r2SCAN shifted to the HSE06 gap gives HgCd3F8 in Pm-3m, no. 221 a n(0) of 1.64, a high-frequency dielectric constant of 2.67, a n at 589 nm of 1.65, an Abbe's number of 51, a lowest photon energy with direct absorption coefficient α_dir ≥ 1 μm⁻¹ of 5.17 eV and a calculated excess of the optical onset over the energy gap of 0.98 eV.

r2SCAN+rVV10 shifted to the HSE06 gap predicts that H5IO6 in P21/c, no. 14 has a n(0) of 1.70, a high-frequency dielectric constant of 2.90, a n at 589 nm of 1.72, an optical birefringence (λ → ∞) of 0.092, a birefringence Δn at 589 nm of 0.094 and an Abbe's number of 49.

r2SCAN+rVV10 shifted to the HSE06 gap gives Na2AgCdBr6 in P1, no. 1 a n(0) of 2.38, a high-frequency dielectric constant of 5.67, a n at 589 nm of 1.92, an optical birefringence (λ → ∞) of 0.611, a birefringence Δn at 589 nm of 0.336 and a lowest photon energy with direct absorption coefficient α_dir ≥ 1 μm⁻¹ of 1.06 eV.

r2SCAN+U shifted to the HSE06 gap gives La3MnO6 in Cmc21, no. 36 a n(0) of 2.02, a high-frequency dielectric constant of 4.09, a n at 589 nm of 2.12, an optical birefringence (λ → ∞) of 0.055, a birefringence Δn at 589 nm of 0.037 and a lowest photon energy with direct absorption coefficient α_dir ≥ 1 μm⁻¹ of 2.28 eV.

r2SCAN shifted to the HSE06 gap gives YAmV2O8 in I-4m2, no. 119 a n(0) of 2.02, a high-frequency dielectric constant of 4.09, a n at 589 nm of 2.08, an optical birefringence (λ → ∞) of 0.153, a birefringence Δn at 589 nm of 0.168 and an Abbe's number of 24.

r2SCAN+rVV10 shifted to the HSE06 gap gives Ca2Sb2S5 in P21/c, no. 14 a n(0) of 2.68, a high-frequency dielectric constant of 7.16, a n at 589 nm of 3.13, an optical birefringence (λ → ∞) of 0.204, a birefringence Δn at 589 nm of 0.443 and a lowest photon energy with direct absorption coefficient α_dir ≥ 1 μm⁻¹ of 2.14 eV.

r2SCAN shifted to the HSE06 gap predicts that Li3Pm2SmS6 in C2/m has a n(0) of 2.35, a high-frequency dielectric constant of 5.52, a n at 589 nm of 2.48, an optical birefringence (λ → ∞) of 0.100, a birefringence Δn at 589 nm of 0.119 and an Abbe's number of 13.

r2SCAN shifted to the HSE06 gap predicts that BeSnN2 in Pna21, no. 33 has a n(0) of 2.38, a high-frequency dielectric constant of 5.66, a n at 589 nm of 2.50, an optical birefringence (λ → ∞) of 0.060, a birefringence Δn at 589 nm of 0.075 and a lowest photon energy with direct absorption coefficient α_dir ≥ 1 μm⁻¹ of 2.62 eV.

r2SCAN shifted to the HSE06 gap gives SrO3 in Aea2, no. 41 a n(0) of 1.68, a high-frequency dielectric constant of 2.81, a n at 589 nm of 1.70, an optical birefringence (λ → ∞) of 0.074, a birefringence Δn at 589 nm of 0.079 and an Abbe's number of 51.

r2SCAN shifted to the HSE06 gap gives α-ScO(OH) a n(0) of 1.84, a high-frequency dielectric constant of 3.39, a n at 589 nm of 1.87, an optical birefringence (λ → ∞) of 0.047, a birefringence Δn at 589 nm of 0.050 and an Abbe's number of 47.

r2SCAN+rVV10 shifted to the HSE06 gap gives NpOBr2 in Cm, no. 8 a n(0) of 2.21, a high-frequency dielectric constant of 4.88, a n at 589 nm of 2.36, an optical birefringence (λ → ∞) of 0.197, a birefringence Δn at 589 nm of 0.317 and a lowest photon energy with direct absorption coefficient α_dir ≥ 1 μm⁻¹ of 2.77 eV.

r2SCAN+rVV10 shifted to the HSE06 gap predicts that KYbBi in P4/nmm has a n(0) of 2.71, a high-frequency dielectric constant of 7.33, a n at 589 nm of 2.76, an optical birefringence (λ → ∞) of 0.206, a birefringence Δn at 589 nm of 0.171 and a lowest photon energy with direct absorption coefficient α_dir ≥ 1 μm⁻¹ of 1.35 eV.

r2SCAN shifted to the HSE06 gap predicts that Sr3Al2P4 in C2/c, no. 15 has a n(0) of 2.70, a high-frequency dielectric constant of 7.31, a n at 589 nm of 3.03, an optical birefringence (λ → ∞) of 0.104, a birefringence Δn at 589 nm of 0.132 and a lowest photon energy with direct absorption coefficient α_dir ≥ 1 μm⁻¹ of 2.56 eV.

r2SCAN shifted to the HSE06 gap gives SrCaZr2O6 in Cmmm, no. 65 a n(0) of 1.98, a high-frequency dielectric constant of 3.94, a n at 589 nm of 2.02, an optical birefringence (λ → ∞) of 0.018, a birefringence Δn at 589 nm of 0.018 and an Abbe's number of 37.

r2SCAN+rVV10 shifted to the HSE06 gap predicts that C3H10Cd2N2Se2 in Cmc21, no. 36 has a n(0) of 1.95, a high-frequency dielectric constant of 3.80, a n at 589 nm of 2.03, an optical birefringence (λ → ∞) of 0.046, a birefringence Δn at 589 nm of 0.064 and an Abbe's number of 15.

r2SCAN+rVV10 shifted to the HSE06 gap gives C4H4AgN3O2 in Pca21, no. 29 a n(0) of 1.75, a high-frequency dielectric constant of 3.06, a n at 589 nm of 1.78, an optical birefringence (λ → ∞) of 0.215, a birefringence Δn at 589 nm of 0.231 and an Abbe's number of 39.

r2SCAN+rVV10 shifted to the HSE06 gap predicts that Rb3K2NpS6 in C2/m, no. 12 has a n(0) of 2.17, a high-frequency dielectric constant of 4.72, a n at 589 nm of 2.61, an optical birefringence (λ → ∞) of 0.021, a birefringence Δn at 589 nm of 0.047 and a lowest photon energy with direct absorption coefficient α_dir ≥ 1 μm⁻¹ of 2.32 eV.

r2SCAN+U shifted to the HSE06 gap predicts that Sr2ScWO6 in P21/c, no. 14 has a n(0) of 2.27, a high-frequency dielectric constant of 5.16, a n at 589 nm of 2.29, an optical birefringence (λ → ∞) of 0.113, a birefringence Δn at 589 nm of 0.897 and a lowest photon energy with direct absorption coefficient α_dir ≥ 1 μm⁻¹ of 1.51 eV.

r2SCAN+U shifted to the HSE06 gap predicts that Rb2CuCoCl6 in C2/m, no. 12 has a n(0) of 1.96, a high-frequency dielectric constant of 3.86, a n at 589 nm of 2.23, an optical birefringence (λ → ∞) of 0.197, a birefringence Δn at 589 nm of 0.393 and a lowest photon energy with direct absorption coefficient α_dir ≥ 1 μm⁻¹ of 2.38 eV.

r2SCAN shifted to the HSE06 gap predicts that LiCoUS3 in P21/m, no. 11 has a n(0) of 3.12, a high-frequency dielectric constant of 9.71, a n at 589 nm of 3.34, an optical birefringence (λ → ∞) of 0.723, a birefringence Δn at 589 nm of 1.047 and a lowest photon energy with direct absorption coefficient α_dir ≥ 1 μm⁻¹ of 1.12 eV.

r2SCAN+rVV10 shifted to the HSE06 gap predicts that Ag(PF6)2 in P-1, no. 2 has a n(0) of 1.51, a high-frequency dielectric constant of 2.28, a n at 589 nm of 1.54, an optical birefringence (λ → ∞) of 0.136, a birefringence Δn at 589 nm of 0.175 and an Abbe's number of 18.

r2SCAN+rVV10 shifted to the HSE06 gap gives C16H9MnO6 in P-1 a n(0) of 1.84, a high-frequency dielectric constant of 3.38, a n at 589 nm of 1.90, an optical birefringence (λ → ∞) of 0.189, a birefringence Δn at 589 nm of 0.215 and an Abbe's number of 18.

r2SCAN+rVV10 shifted to the HSE06 gap predicts that MgHg3Se4 in P-43m, no. 215 has a n(0) of 2.90, a high-frequency dielectric constant of 8.44, a n at 589 nm of 2.96, a lowest photon energy with direct absorption coefficient α_dir ≥ 1 μm⁻¹ of 0.78 eV, a calculated excess of the optical onset over the energy gap of 0.02 eV and a lowest photon energy with direct absorption coefficient α_dir ≥ 10 μm⁻¹ of 2.17 eV.

r2SCAN shifted to the HSE06 gap with spin–orbit coupling predicts that RbNaPoCl6 in P312, no. 149 has a n(0) of 1.86, a high-frequency dielectric constant of 3.46, a n at 589 nm of 1.96, an optical birefringence (λ → ∞) of 0.005, a birefringence Δn at 589 nm of 0.008 and an Abbe's number of 9.1.

r2SCAN+rVV10 shifted to the HSE06 gap gives PaHTeSe in R3m a n(0) of 3.20, a high-frequency dielectric constant of 10.2, a n at 589 nm of 4.42, an optical birefringence (λ → ∞) of 0.249, a birefringence Δn at 589 nm of 0.529 and a lowest photon energy with direct absorption coefficient α_dir ≥ 1 μm⁻¹ of 2.06 eV.

r2SCAN+rVV10 shifted to the HSE06 gap predicts that Na3Sr3GaAs4 in P63mc, no. 186 has a n(0) of 2.76, a high-frequency dielectric constant of 7.63, a n at 589 nm of 3.17, an optical birefringence (λ → ∞) of 0.052, a birefringence Δn at 589 nm of 0.039 and a lowest photon energy with direct absorption coefficient α_dir ≥ 1 μm⁻¹ of 1.29 eV.

r2SCAN+rVV10 shifted to the HSE06 gap predicts that C2H6ONCl in P21/m, no. 11 has a n(0) of 1.62, a high-frequency dielectric constant of 2.62, a n at 589 nm of 1.64, an optical birefringence (λ → ∞) of 0.202, a birefringence Δn at 589 nm of 0.214 and an Abbe's number of 48.

r2SCAN+rVV10 shifted to the HSE06 gap gives Cs3Sr2Cl7 in I4/mmm, no. 139 a n(0) of 1.60, a high-frequency dielectric constant of 2.54, a n at 589 nm of 1.61, an optical birefringence (λ → ∞) of 0.006, a birefringence Δn at 589 nm of 0.006 and an Abbe's number of 47.

r2SCAN shifted to the HSE06 gap gives GdAl22O34 in P-1, no. 2 a n(0) of 1.68, a high-frequency dielectric constant of 2.81, a n at 589 nm of 1.70, an optical birefringence (λ → ∞) of 0.089, a birefringence Δn at 589 nm of 0.086 and a lowest photon energy with direct absorption coefficient α_dir ≥ 1 μm⁻¹ of 1.62 eV.

r2SCAN+rVV10 shifted to the HSE06 gap gives NaTlWS4 in P21/m, no. 11 a n(0) of 2.46, a high-frequency dielectric constant of 6.06, a n at 589 nm of 2.70, an optical birefringence (λ → ∞) of 0.092, a birefringence Δn at 589 nm of 0.135 and a lowest photon energy with direct absorption coefficient α_dir ≥ 1 μm⁻¹ of 2.90 eV.

r2SCAN+U shifted to the HSE06 gap gives AgNi(CO3)2 in C2/c, no. 15 a n(0) of 2.24, a high-frequency dielectric constant of 5.01, a n at 589 nm of 2.25, an optical birefringence (λ → ∞) of 0.657, a birefringence Δn at 589 nm of 1.041 and a lowest photon energy with direct absorption coefficient α_dir ≥ 1 μm⁻¹ of 1.83 eV.

r2SCAN shifted to the HSE06 gap with spin–orbit coupling gives SrSn5Se6 in C2/m, no. 12 a n(0) of 4.79, a high-frequency dielectric constant of 22.9, a n at 589 nm of 4.71, an optical birefringence (λ → ∞) of 0.337, a birefringence Δn at 589 nm of 0.540 and a lowest photon energy with direct absorption coefficient α_dir ≥ 1 μm⁻¹ of 0.65 eV.